Compound  Symmetry  Functional  Root mean square displacement (RMSD) of P along the crystallographic a axis at 298 K [Å]  r.m.s. amplitude of vibration of phosphorus parallel to the b axis at 298 K [Å]  √⟨u_c²⟩ of P at 298 K [Å]  Root mean square displacement (RMSD) of O along the crystallographic a axis at 298 K [Å]  r.m.s. amplitude of vibration of oxygen parallel to the b axis at 298 K [Å]  √⟨u_c²⟩ of O at 298 K [Å]
PbGe(PO4)2  C2/c  DFT (r2SCAN)  0.074  0.061  0.068  0.091  0.089  0.092